First-principles data

Task: estimate the HSE result for Mg on Hf's site next to Ta on Hf's site in monoclinic HfO2 in P21/c (remark: the host may rearrange around Mg_Hf–Ta_Hf(+1); shallow levels aren't counted).
Answer: highest stable charge 1 e

Q: What does HSE give for the V_Si–Cl_C center in 4H-SiC in P63mc, #186 (remark: shallow levels aren't counted)?
A: The highest stable charge is 2 e and the lowest stable charge is -1 e.

Q: What does HSE give for the F_O–C_O center in α-quartz SiO2 in P3221, #154 (remark: the host may rearrange around C_O–F_O(+3); C_O–F_O(+3) may not be converged; shallow levels aren't counted)?
A: The highest stable charge is 3 e.

Q: What does HSE give for Al on Si's site next to Pt on Si's site in diamond cubic Si in Fd-3m (remark: shallow levels aren't counted)?
A: The highest stable charge is 1 e and the lowest stable charge is -1 e.